## hexagonal La3Pt2NiIn3 (P-62m), (10-10) face, 6.6 Å thick
LDA results
work function: 2.97 eV

## MnIr3Al2 (P-3m1), (10-10) surface, 7.3 Å film
r²SCAN results
remark: doubtful
work function: 4.80 eV

## orthorhombic W6Mo (Fmmm), (100) face, 7.9 Å thick
r²SCAN results
work function: 4.31 eV

## TiSnSSe3 (Pm), sheet, 2 layers
rev-vdW-DF2 results
remark: doubtful
work function: 5.93 eV

## monoclinic V2TaNb2C5 (C2/m), (110) face, 11.6 Å thick
rev-vdW-DF2 results
work function: 4.51 eV

## Mn2B (I4/mcm), (100) surface, 10.0 Å film
optB86b-vdW results
remark: doubtful
work function: 3.86 eV

## hexagonal HfRh3Ge2 (P63/mmc), (10-10) face, 7.3 Å thick
PBEsol results
work function: 4.73 eV

## cubic Sc2Rh6B (Fm-3m), (111) face, 18.3 Å thick
MS1 results
work function: 4.51 eV

## hexagonal Sc6ZnTe2 (P-62m), (10-10) face, 20.0 Å thick
HSE06 results
work function: 3.36 eV

## monoclinic Bi3Sb2Te2 (C2/m), (100) face, 7.2 Å thick
LDA results
work function: 3.89 eV

## dihafnium silicide, thin (100)-oriented layer, roughly 10 Å in thickness, outermost Hf sites occupied by Zr
HSE06 results
work function: 2.71 eV

## tetragonal LaRhPF (P4/nmm), (100) face, 9.7 Å thick
r²SCAN results
work function: 3.63 eV

## monoclinic Ba2Al (C2/m), (010) face, 9.1 Å thick
MS-B86bl results
remark: doubtful: a label or description may not fit the structure that was computed
work function: 2.10 eV

## tetragonal Ni2Cu (I41/amd), (001) face, 10.5 Å thick
HISS results
remark: doubtful
work function: 4.14 eV

## Mg4Cu2Zn (R-3m), (0001) surface, 7.0 Å film
HSEsol results
work function: 3.46 eV

## hexagonal VNiGa (P-6m2), (11-20) face, 6.1 Å thick
HSE03 results
work function: 4.69 eV

## hexagonal Zr2MoB6 (P6/mmm), (10-10) face, 18.6 Å thick
HSE06 results
work function: 4.15 eV

## rhombohedral Sr2PdAl (R3m), (11-20) face, 4.4 Å thick
r²SCAN results
work function: 2.79 eV

## orthorhombic Pt5In (Cmmm), (010) face, 11.9 Å thick
r²SCAN results
work function: 5.53 eV

## orthorhombic Pd5Zn2Si (Pbam), (100) face, 5.4 Å thick
r2SCAN+D3(BJ) results
work function: 4.38 eV

## NiAu5Cu6 (Cmmm), (010) surface, 17.5 Å film
HISS results
work function: 4.75 eV

## orthorhombic Au3Ag2In (Pmmn), (100) face, 7.2 Å thick
HISS results
remark: doubtful
work function: 4.76 eV

## tetragonal MgLa2Zn (P4/mmm), (110) face, 5.3 Å thick
r²SCAN results
work function: 2.85 eV

## tetragonal Ca4ZrPd5 (P4/mmm), (101) face, 10.1 Å thick
rev-vdW-DF2 results
work function: 3.38 eV

## In2Ga2S3Te3, P substitutional on S (site 1 of 3) in a sheet, 1/6 substitution
LDA results
remark: doubtful
work function: 5.81 eV

## tetragonal HfCo4Ge6 (I-42m), (001) face, 4.3 Å thick
PBEsol results
work function: 4.97 eV

## InSn3Bi (P21/m), (010) surface, 8.0 Å film
MS-PBEl results
remark: doubtful: the cells may differ in a second way, such as a distortion that only some of them made, so their differences needn't come from the stated change
work function: 4.03 eV

## hexagonal MgGa (P-6m2), (11-20) face, 9.5 Å thick
HSE12 results
remark: doubtful
work function: 3.32 eV

## monoclinic BaCaZn (C2/m), (010) face, 8.9 Å thick
r2SCAN+SOC results
work function: 2.47 eV

## hexagonal Ca2Zn3Al (P63/mmc), (10-10) face, 4.8 Å thick
r²SCAN results
work function: 2.85 eV

## SrMnIrP2 (I-4m2), (100) surface, 3.9 Å film
r²SCAN results
work function: 4.46 eV

## monoclinic AgBrCl (Cm), two-dimensional (2D) nanosheet, 2 monolayers
HISS results
remark: doubtful
work function: 7.01 eV